Computed values

Q: What does GGA-PBEsol give for NbSn (P63mc)?
A: The ρ_calc is 6.985 g/cm³, the mean nearest-neighbour (NN) spacing is 2.668 Å, the lattice parameter along the a axis is 4.693 Å, the unit cell dimension c is 10.55 Å and the avg. NN distance at the Nb site (4 neighbors) is 2.733 Å.

Q: What does MACE-MPA-0 (machine-learned potential) give for Ga3BAs4 (P-43m)?
A: The mean atomic volume is 21.1 Å^3/atom.

Task: estimate the GLLB-SC result for Cd2ZnS3 (I-4m2).
Answer: calculated Eg^dir 2.452 eV

Q: What does SevenNet-l3i5 (machine-learned potential) give for ZnHgAsBr (P3m1)?
A: The incompressibility is 16 GPa.

Q: What does GGA-PBE give for MgY4ScRu2 (R-3m)?
A: The lattice parameter along the a axis is 5.034 Å, the unit cell dimension c is 24.93 Å, the ρ_calc is 5.711 g/cm³ and the mean nearest-neighbour (NN) spacing is 3.062 Å.

Q: What does GGA-PBEsol give for Zn2SeTe (P3m1)?
A: The conduction-band effective mass is 0.10 m_e.

Q: What does DFT-LDA give for Sr3SnTi2O9 (P-3m1)?
A: The formation energy per atom is -3.23 eV atom⁻¹.

Q: What does optB86b-vdW+U give for hexagonal Gd2O3 (-3% [1-100] uniaxial strain)?
A: The net spin moment is 2.80 Bohr magnetons per atom.